Calculated properties

r2SCAN meta-GGA run on tetragonal magnesium gold arsenide (MgAu5As) (P4/mmm, #123) finished: avg. Bader charge (Mg) = 1.66 e, avg. Bader charge (Au) = -0.36 e, avg. Bader charge (As) = 0.16 e
r2SCAN meta-GGA run on monoclinic scandium titanium tantalum nitride (Sc2TiTaN4) (P2/m, #10) finished: avg. Bader charge (Sc) = 1.77 e, avg. Bader charge (Ti) = 1.83 e, avg. Bader charge (Ta) = 2.18 e, avg. Bader charge (N) = -1.89 e
r2SCAN meta-GGA run on orthorhombic intermetallic LaPtSn3 (Cmmm, #65) finished: avg. Bader charge (La) = 1.53 e, avg. Bader charge (Pt) = -1.42 e, avg. Bader charge (Sn) = -0.03 e
r2SCAN meta-GGA run on rhombohedral Y8Si3SeS4 (R-3m, #166) finished: avg. Bader charge (Y) = 1.76 e, avg. Bader charge (Si) = -2.10 e, avg. Bader charge (Se) = -1.52 e, avg. Bader charge (S) = -1.57 e
r2SCAN meta-GGA run on orthorhombic intermetallic Hf5Zr3 (Pmm2, #25) finished: avg. Bader charge (Hf) = -0.13 e, avg. Bader charge (Zr) = 0.22 e
r2SCAN meta-GGA run on tetragonal lanthanum yttrium nitride (La4YN5) (I4, #79) finished: avg. Bader charge (La) = 1.80 e, avg. Bader charge (Y) = 1.96 e, avg. Bader charge (N) = -1.83 e
r2SCAN+rVV10 run on tetragonal intermetallic CaMgBi2 (I4/mmm, #139) finished: avg. Bader charge (Ca) = 1.41 e, avg. Bader charge (Mg) = 1.49 e, avg. Bader charge (Bi) = -1.45 e
r2SCAN+rVV10 run on orthorhombic Cs2MoOS3 (Pnma, #62) finished: avg. Bader charge (Cs) = 0.84 e, avg. Bader charge (Mo) = 1.92 e, avg. Bader charge (O) = -0.97 e, avg. Bader charge (S) = -0.88 e
r2SCAN+rVV10 run on cubic barium titanium phosphide (Ba4TiP4) (P-43n, #218) finished: avg. Bader charge (Ba) = 1.34 e, avg. Bader charge (Ti) = 1.49 e, avg. Bader charge (P) = -1.72 e
r2SCAN meta-GGA run on orthorhombic CsHSi2O5 (Pnma, #62) finished: avg. Bader charge (Cs) = 0.91 e, avg. Bader charge (H) = 0.66 e, avg. Bader charge (Si) = 3.34 e, avg. Bader charge (O) = -1.65 e
r2SCAN meta-GGA run on monoclinic intermetallic Ca3AgIn3 (C2/m, #12) finished: avg. Bader charge (Ca) = 1.36 e, avg. Bader charge (Ag) = -1.02 e, avg. Bader charge (In) = -1.02 e
r2SCAN+rVV10 run on C8H10N4NiO6 (P21/c) finished: avg. Bader charge (Ni) = 1.34 e, avg. Bader charge (C) = 0.66 e, avg. Bader charge (O) = -1.26 e, avg. Bader charge (N) = -0.79 e, avg. Bader charge (H) = 0.42 e
r2SCAN meta-GGA run on orthorhombic intermetallic Ba2Mg5In3 (Ibam, #72) finished: avg. Bader charge (Ba) = 1.19 e, avg. Bader charge (Mg) = 0.89 e, avg. Bader charge (In) = -2.28 e
r2SCAN meta-GGA run on orthorhombic intermetallic Ba5Sr2Zn (Pbam, #55) finished: avg. Bader charge (Ba) = 0.26 e, avg. Bader charge (Sr) = 0.38 e, avg. Bader charge (Zn) = -1.91 e
r2SCAN+rVV10 run on triclinic C13H10ClN3O3 (P-1, #2) finished: avg. Bader charge (C) = 0.49 e, avg. Bader charge (H) = 0.13 e, avg. Bader charge (O) = -1.20 e, avg. Bader charge (N) = -1.30 e, avg. Bader charge (Cl) = -0.21 e
r2SCAN meta-GGA run on monoclinic lanthanum indium oxide (La3InO3) (C2/m, #12) finished: avg. Bader charge (La) = 1.88 e, avg. Bader charge (In) = -1.42 e, avg. Bader charge (O) = -1.40 e
r2SCAN meta-GGA run on Cu2SnSe2S (Cmc21) finished: avg. Bader charge (Cu) = 0.46 e, avg. Bader charge (Sn) = 1.30 e, avg. Bader charge (Se) = -0.67 e, avg. Bader charge (S) = -0.87 e
r2SCAN meta-GGA run on monoclinic bismuth zirconate (P2_1, #4) finished: avg. Bader charge (Bi) = 1.96 e, avg. Bader charge (Zr) = 2.67 e, avg. Bader charge (O) = -1.32 e
r2SCAN meta-GGA run on monoclinic Rh2GeP (P2_1/c, #14) finished: avg. Bader charge (Rh) = -0.21 e, avg. Bader charge (Ge) = 0.44 e, avg. Bader charge (P) = -0.02 e
r2SCAN meta-GGA run on Fe2NiPt4Cu (P4mm) finished: avg. Bader charge (Fe) = 0.80 e, avg. Bader charge (Ni) = 0.45 e, avg. Bader charge (Pt) = -0.60 e, avg. Bader charge (Cu) = 0.37 e
r2SCAN+rVV10 run on InSnF3 (Cmcm) finished: avg. Bader charge (In) = 0.93 e, avg. Bader charge (Sn) = 1.50 e, avg. Bader charge (F) = -0.81 e
r2SCAN meta-GGA run on tetragonal intermetallic MgWPd6 (P4/mmm, #123) finished: avg. Bader charge (Mg) = 1.60 e, avg. Bader charge (W) = 1.17 e, avg. Bader charge (Pd) = -0.46 e
r2SCAN meta-GGA run on rhombohedral titanium gold carbide (Ti5Au2C3) (R-3m, #166) finished: avg. Bader charge (Ti) = 1.63 e, avg. Bader charge (Au) = -1.11 e, avg. Bader charge (C) = -1.98 e
r2SCAN meta-GGA run on CuZnSb2 (Amm2) finished: avg. Bader charge (Cu) = -0.04 e, avg. Bader charge (Zn) = 0.22 e, avg. Bader charge (Sb) = -0.09 e